Calculated properties

[MACE-MPA-0+D3(BJ) (machine-learned potential)] SnCO4 (space group I-4, No. 82) (remark: without LO-TO splitting): highest-frequency Γ mode without LO–TO splitting = 916 cm-1
[PBE] yttrium telluride YTe (space group P-6m2, No. 187), ε_biax = +1.5% in the (0001) plane (remark: without LO-TO splitting): highest-frequency Γ mode without LO–TO splitting = 167 cm-1
[AM05] magnesium tin nitride MgSnN2 (space group R3m, No. 160), at the lattice parameters of MgGeN2 (remark: without LO-TO splitting): highest-frequency Γ mode without LO–TO splitting = 759 cm-1
[r2SCAN] WMoS2Se2, sheet, +3.2% uniaxial strain along a shortest lattice vector, other dimensions held (remark: without LO-TO splitting): highest-frequency Γ mode without LO–TO splitting = 402 cm-1
[r2SCAN] molybdenum antimonide MoSb (space group P-6m2, No. 187) (remark: without LO-TO splitting): highest-frequency Γ mode without LO–TO splitting = 249 cm-1
[PBEsol] intermetallic MoRu (space group P-6m2, No. 187) (remark: without LO-TO splitting): highest-frequency Γ mode without LO–TO splitting = 164 cm-1
[PET-MAD-S 1.6 (machine-learned potential)] cesium tin arsenide CsSn4As3 (space group P4/mmm, No. 123) (remark: doubtful: it relaxed to a cell whose proportions differ from the given one's by over 8%; without LO-TO splitting): highest-frequency Γ mode without LO–TO splitting = 166 cm-1
[AM05] B2 IrAl (space group Pm-3m, No. 221) (remark: without LO-TO splitting): highest-frequency Γ mode without LO–TO splitting = 300 cm-1